Simulation summary

With r²SCAN+SOC, we obtain for the (110) facet of BaGeP2 (space group I-42d) (10.2 Å slab) (remark: doubtful: it includes the strain energy of another functional's geometry) a surface energy of 0.48 J/m2.
Calculations on a neutral As-on-Sb antisite defect in Al3InAs3Sb (space group R3m) (periodic cell with 32 atoms) with GW (G0W0 from PBEsol) yield a theoretical widest gap near the Fermi level of 1.217 eV and a theoretical gap between filled and empty levels of 1.217 eV.
Calculations on a 2D sheet of Sn2Te3 (space group R-3m) (2-layer stack) with r²SCAN+rVV10+SOC (remark: doubtful) yield a density of states within about 0.2 eV of the Fermi level of 0.485 states/eV per atom.
With LDA, we obtain for Pd2GeSi (space group P21) (remark: doubtful: it includes the strain energy of another functional's geometry) an energy of formation of -0.42 eV/atom.
Calculations on a 2D sheet of Mo5S6Se4 (space group Cm) (2-layer stack) with HISS yield a theoretical band gap of 1.73 eV.
With LDA, we obtain for the (111) facet of GaMg3 (space group Pm-3m) (7.5 Å slab) a work function of 4.09 eV.
With HSE06, we obtain for NiPdFe2 (space group I4/mmm) (remark: doubtful: it includes the strain energy of another functional's geometry) an energy of formation of -0.22 eV/atom.
With r2SCAN, we obtain for a neutral Sn vacancy defect in SnTa3 (space group P4/mmm) (periodic cell with 32 atoms) a mean outward shift of the defect site's first shell of neighbours of -0.073 Å and a largest shift of a host atom of 0.130 Å.
With LDA, we obtain for the (001) facet of ZrCu4S4 (space group I-42m) (5.3 Å slab) an electron affinity of 4.09 eV.
With PBEsol, we obtain for the (11-20) facet of NbTiHf2N4 (space group R3m) (6.2 Å slab) a density of states within about 0.2 eV of the Fermi level of 0.501 states/eV per atom.
Calculations on a neutral Ti-on-Mo antisite defect (site 1 of 5) in Mo5VTi2N4 (space group Pmm2) (24-atom simulation cell, with respect to the elemental phases) with PET-MAD-S 1.6 (machine-learned potential) yield a defect formation energy of -1.85 eV.
With N12, we obtain for the neutral Ir self-interstitial in Ir5Sc2P2 (space group P4/mmm) (36-atom simulation cell, with respect to the elemental phases) (remark: doubtful: it includes the strain energy of another functional's geometry) a defect formation energy of 3.25 eV.
Calculations on Mo substituting for Al (site 1 of 3) in Al4CO4 (space group Cmc21) (1 in 24) with SCAN+rVV10 yield a net spin moment of the cell of 0.999 μB and a largest spin moment on one atom of 0.711 μB.
With LDA, we obtain for a neutral Sb-on-As antisite defect (site 2 of 3) in Al7As3Sb4 (space group R3m) (42-atom simulation cell, with respect to the elemental phases) (remark: doubtful: it includes the strain energy of another functional's geometry) a defect formation energy of 0.35 eV.
With MACE-MPA-0 (machine-learned potential), we obtain for Rh3MnHf4 (space group P4/mmm) a volume of 17.0 Å³/atom.
Calculations on Al2In2PAs3 (space group Cmm2) with rSCAN yield a mean electron mass of 0.11 m_e.
Calculations on substitutional Li on the Co site in L12 Co3Ta (on 1 of 24 sublattice sites) with PBEsol yield a density of states within about 0.4 eV of the Fermi level of 1.085 states/eV per atom.
With PBEsol, we obtain for the (010) surface of AgGaSTe (space group Cc) (4.2 Å film) an electron affinity of 3.66 eV.
With PBEsol, we obtain for a neutral Fe vacancy defect (site 3 of 3) in Fe3Sc (space group R-3m) (periodic cell with 36 atoms) a mean outward shift of the defect site's first shell of neighbours of -0.011 Å and a largest shift of a host atom of 0.070 Å.
Calculations on the (110) facet of ZnNi4 (space group I4/m) (7.8 Å slab) with vdW-DF2 yield a density of states within about 0.2 eV of the Fermi level of 1.449 states/eV per atom, a spin polarisation near the Fermi level of -66.55 % and a largest spin moment on one atom of 0.461 μB.
With LDA, we obtain for MgCd2O3 (space group Cmc21) (remark: doubtful: it includes the strain energy of another functional's geometry) an energy of formation of -1.75 eV/atom.
With LDA, we obtain for a neutral Mo vacancy defect (site 3 of 8) in Mo8P5 (space group Pm) (Mo-rich limit, 26-atom supercell) (remark: doubtful: it includes the strain energy of another functional's geometry) a defect formation energy of 2.13 eV.
With r2SCAN, we obtain for ZrHf3P3O (space group Imma) a density of 9.302 g/cm³, a mean distance to the nearest neighbour of 2.472 Å, a lattice constant a of 7.201 Å, a lattice constant b of 10.15 Å, a lattice constant c of 7.188 Å and a mean distance from Zr to its 6 nearest neighbours of 2.545 Å.
Calculations on a neutral B-on-Ru antisite defect in Ga2Ru3Mg3B (space group P-62m) (periodic cell with 27 atoms) with HSE03 yield a density of states within about 0.4 eV of the Fermi level of 0.257 states/eV per atom.